First-principles data

compound	symmetry	functional	remark	result	lab value
Ag₃NiF₇	C2/m	PBEsol+U	has imaginary modes	clamped-ion dielectric permittivity ε(∞) 18.3; index of refraction 4.28; birefringence 4.746; normal-incidence reflectance below the band gap 0.386; electronic polarizability αe 30.2 Å³ per formula unit; maximum polar LO phonon wavenumber 516 1/cm	-
BaAl₂Cl₈ (barium tetrachloroaluminate)	P2/c	HSE06	-	clamped-ion dielectric permittivity ε(∞) 2.49; index of refraction 1.58; birefringence 0.036; normal-incidence reflectance below the band gap 0.050; electronic polarizability αe 25.7 Å³ per formula unit	-
montebrasite (LiAl(PO₄)(OH))	-	HSE06	-	clamped-ion dielectric permittivity ε(∞) 2.60; index of refraction 1.61; birefringence 0.029; normal-incidence reflectance below the band gap 0.055; electronic polarizability αe 6.68 Å³ per formula unit	refractive index = 1.629 (at 589 nm, middle principal value)
BiPdSbO₆	P312	r2SCAN	-	clamped-ion dielectric permittivity ε(∞) 6.88; lattice contribution to the static dielectric constant 16.3; index of refraction 2.62; birefringence 0.141; normal-incidence reflectance below the band gap 0.201; electronic polarizability αe 18.8 Å³ per formula unit	-
W₂MoTe₆	P6̄m2	r2SCAN and r2SCAN+rVV10	-	clamped-ion dielectric permittivity ε(∞) 13.8; lattice contribution to the static dielectric constant 0.78; index of refraction 3.72; birefringence 1.559; normal-incidence reflectance below the band gap 0.332; electronic polarizability αe 46.3 Å³ per formula unit	-
KGdP₄O₁₂	C2/c	r2SCAN and HSE06	-	clamped-ion dielectric permittivity ε(∞) 2.55; index of refraction 1.60; birefringence 0.011; normal-incidence reflectance below the band gap 0.053; electronic polarizability αe 19.4 Å³ per formula unit; maximum polar LO phonon wavenumber 1352 1/cm	-
BaMnO₃ (barium manganite)	P6₃cm	r2SCAN+U and HSE06	-	clamped-ion dielectric permittivity ε(∞) 4.53; lattice contribution to the static dielectric constant 18.8; index of refraction 2.13; birefringence 0.494; normal-incidence reflectance below the band gap 0.130; electronic polarizability αe 8.89 Å³ per formula unit	-
Ba2SrBi2	Cmc21	HSE06	-	clamped-ion dielectric permittivity ε(∞) 8.42; index of refraction 2.90; birefringence 0.026; normal-incidence reflectance below the band gap 0.238; electronic polarizability αe 38.4 Å³ per formula unit	-
Cu₂CdGeSe₂S₂	C2	HSE06	-	clamped-ion dielectric permittivity ε(∞) 7.51; index of refraction 2.74; birefringence 0.094; normal-incidence reflectance below the band gap 0.217; electronic polarizability αe 27.9 Å³ per formula unit	-
CoNSe	C2/m	r2SCAN+U+rVV10 and HSE06	-	clamped-ion dielectric permittivity ε(∞) 5.02; lattice contribution to the static dielectric constant 2.21; index of refraction 2.24; birefringence 0.668; normal-incidence reflectance below the band gap 0.147; electronic polarizability αe 9.01 Å³ per formula unit	-
Ag₂Ti₄O₉	C2/m	r2SCAN	-	clamped-ion dielectric permittivity ε(∞) 5.36; lattice contribution to the static dielectric constant 14.0; index of refraction 2.32; birefringence 0.034; normal-incidence reflectance below the band gap 0.157; electronic polarizability αe 26.3 Å³ per formula unit	-
andalusite (Al₂SiO₅)	-	r2SCAN	-	clamped-ion dielectric permittivity ε(∞) 2.66; lattice contribution to the static dielectric constant 4.34; index of refraction 1.63; birefringence 0.014; normal-incidence reflectance below the band gap 0.058; electronic polarizability αe 7.27 Å³ per formula unit	refractive index = 1.639 (andalusite, at 589 nm, mean of principal indices), size of the birefringence = 0.01 (andalusite, single crystal, average value for the natural mineral)